First-principles data

## (11-20) InAl2NAs2 surface (P3m1), 7.7 Å thick film
N12-SX results
electron affinity χ: 3.88 eV